Simulation summary

rev-vdW-DF2 gives SbBN$_{2}$ [#187] (constrained to the AlBN$_{2}$ lattice) a density of states within about 0.2 eV of the Fermi energy of 0.373 states/eV per atom.
PBEsol predicts that L12 Ni$_{3}$Pt [#221] has a density of states within about 0.2 eV of the Fermi energy of 1.628 states/eV per atom, a spin polarization near the Fermi level of -64.36 %, a G$_{H}$ of 102.4 GPa, a Hill-averaged Young's modulus of 268.4 GPa, an elastic tensor component C$_{11}$ of 319.9 GPa and an elastic tensor component C$_{12}$ of 194.3 GPa.